Computed values

- underdense amorphous InGaZnO$_4$ of density 4.75 g/cm³, O atom (bonded to 1 In and 2 Ga; 2.25 Å from the defect) at interstitial H (charge -1; as H on metal; nearest metals Ga at 1.6 Å, Ga at 2.0 Å, Ga at 2.8 Å, Zn at 3.3 Å and In at 3.4 Å): HSE06 on r2SCAN geometries (remark: such values missed their lab check; a learned potential made the glass; usually not the lowest form at this charge) ¹⁷O quadrupole coupling constant (C_Q) -5.48 MHz